1. bare W(110), surface W atom (bonded to H and 10 W, and to C of the adsorbate; level with the adsorbate-free surface's top heavy atom; one of 3 alike) beside the adsorbed product of the step C5H5* → C5H4* + H* (earlier: Cp is adsorbed alone), coverage 0.88 per nm²: r2SCAN ΔSCF on r2SCAN+rVV10 geometries (remark: its lab check passed, but had no case like this; the product may have lower forms) W 4f7/2 binding energy (referenced to the Fermi level, calibrated to one measured line) 31.16 eV, XPS chemical shift of W 4f7/2 from the substrate component -0.23 eV, W 4f7/2 CLS in the initial-state approximation, relative to the substrate peak -0.03 eV, core-hole screening contribution to the W 4f7/2 BE shift relative to the substrate signal -0.20 eV